Calculated properties

r2SCAN with semicore states gives the 24 In atoms in a-InGaZnO4 at a low density of 5.24 g/cm³ (undefected host, quenched structure no. 1) (remark: such values missed their lab check, which had only other elements; a learned potential made the glass) an avg. ¹¹⁵In QCC magnitude (C_Q, all sites) of 249 MHz, a ⟨abs(C_Q)⟩ of ¹¹⁵In over the 18 sites with 5 In–O bonds each of 264 MHz and a ⟨abs(C_Q)⟩ of ¹¹⁵In over the 4 sites with 6 In–O bonds each of 173 MHz.